Computed values

RPBE run on Al adatom on a CsCl-type RhAl(100) surface whose outermost layer is aluminum, without reconstruction, thermodynamically most stable termination (remark: the same calculation in r2SCAN missed its lab check on pure metals' adatoms; uses lower magnetic states in which it wasn't relaxed; this ideal face wouldn't be stable in equilibrium) finished: migration barrier = 0.63 eV
HSE06 run on diamond-cubic Ge [Fd-3m], interstitial vanadium atom, at the global minimum of its migration energy profile (remark: the same calculation in r2SCAN missed its lab check) finished: relaxation volume in charge state +2 with the Fermi level at the valence band maximum = 14.3 Å^3, relaxation volume at charge +2, Fermi level at the bottom of the conduction band = 30.5 Å^3
r2SCAN+rVV10//rev-vdW-DF2 run on elementary step *NH → *H + *N on the Al/Co-terminated (110) surface of CoAl (remark: the same calculation in rev-vdW-DF2 missed its lab check; the slab's lower magnetic state isn't used) finished: barrier height from the adsorbed reactant to the transition state = 1.47 eV
r2SCAN+rVV10 run on t-HfO2 (space group P42/nmc) co-doped with 12.5% Gd and 6.25% Ti on cation sites plus 3.12% compensating V_O per O site, fully relaxed Hf26Gd4Ti2O62 supercell, one special quasi-random structure (remark: this method missed its lab check; the polar phase is strongly distorted; the tetragonal cell is distorted, and is tetragonal only on average; nearer to cubic than to tetragonal) finished: E − E_Pca2_1 = -32.4 meV per formula unit
a collision-limit estimate on ωB97M(2)//PBE0-D3(BJ) run on the gas-phase reaction MoCl4(PMe3)2 → MoCl4(PMe3) + PMe3 (remark: not checked against measurements) finished: upper limit of log10 k∞ (k∞ in s⁻¹) at 200 °C = 3.4, upper limit of log10 k∞ (k∞ in s⁻¹) at 300 °C = 6.0, upper limit of log10 k∞ (k∞ in s⁻¹) at 400 °C = 7.7
scalar-relativistic LDA run on free pair of neutral sodium and gallium atoms, vs. E_cm, classical scattering on the repulsive part of V(r), lowest state found (remark: not checked against measurements) finished: momentum-transfer cross section at 100 eV = 2.79 Å², momentum-transfer cross section at 300 eV = 1.66 Å², momentum-transfer cross section at 1000 eV = 0.792 Å², momentum-transfer cross section at 3000 eV = 0.362 Å²
ωB97X-D3(BJ) run on gaseous Bi(NH2)3⁻, doublet, anion of: triamidobismuth (remark: the ion is at best metastable) finished: shortest central atom–ligand distance d(Bi–N) = 2.185 Å, longest center-to-ligand Bi–N distance = 2.323 Å, smallest angle subtended at bismuth by two bonded nitrogen atoms = 79 deg, largest nitrogen–bismuth–nitrogen bond angle = 143 deg
ωB97M-V/SMD//B3LYP-D4 run on Si–Si bond cleavage in SiH2(OH)-Si(GeH3)3 (SiGe cluster model) by H2O in aqueous solution, 3 additional explicit water molecules, pure water, direct pathway without an adduct (remark: this method missed its lab check) finished: effective activation Gibbs energy at 25 °C (maximum rise above the lowest preceding minimum, reactants included) = 89.2 kJ mol⁻¹, common logarithm of the transition-state theory (TST) rate per bond per second in pure water at 25 °C = -2.8
r2SCAN+rVV10//rev-vdW-DF2 run on SiBr2 adspecies on the Si termination of NbSi2(10-12) (remark: the same calculation in rev-vdW-DF2 missed its lab check) finished: ΔE_ads (negative for stable adsorption) = -2.38 eV, ΔE_f (vs. HBr(g), SiH4(g), H2(g)) = -2.32 eV
r²SCAN run on a-InGaZnO4 model prepared by cooling at 270 K/ps, O atom (bonded to 1 In and 2 Ga; 3.19 Å from the defect) at an O vacancy (charge 0; the missing O was bonded to 2 In and 1 Ga; nearest metals Ga at 1.6 Å, In at 1.7 Å, In at 2.5 Å, In at 3.5 Å and In at 3.5 Å) (remark: not checked against measurements; a learned potential made the glass; with the core hole its sign may differ) finished: ΔE_B(O 1s, initial state) with respect to the pristine-film O average = 0.88 eV, initial-state contribution to the O 1s binding energy shift, referenced to the same atom with no defect present = 0.05 eV
ωB97M-V/SMD//B3LYP-D4 run on first transition state in the aqueous cleavage of the Sn-O bond of Sn(OH)3-OSn(OH)3 (a cluster model of SnO2) by oxalic acid, 3 further explicit waters, etchant at 1 mol/L, a path on which the metal first binds the new group; at this point: Sn-O forms and H transfer finished: Sn–O(leaving group) Wiberg bond index = 0.70, IAO atomic charge at the Sn centre = 1.95 e, leaving O atom charge (IAO) = -1.04 e, Wiberg bond order of the Sn–O bond being formed = 0.06
rev-vdW-DF2 run on Mg/1H-NbS2 monolayer with one upper-face S monovacancy (one Mg atom, no substrate), landing site when arriving from above, periodic 47-atom sheet finished: φ on the metal-atom side = 5.56 eV